First-principles data

rhombohedral BaTiO3 (R3m), Mo on Ti's site
functional: DFT-r2SCAN
Bader charge of the Mo atom in charge state +2: 2.83 e
Bader charge of the Mo atom in charge state +1: 2.58 e
Bader charge of the Mo atom in charge state 0: 2.33 e
Bader charge of the Mo atom in charge state -1: 2.08 e

α-aluminum fluoride (No. 167), Mo dopant on an Al site
functional: DFT-r2SCAN
Bader charge of the Mo atom in charge state -2: 0.99 e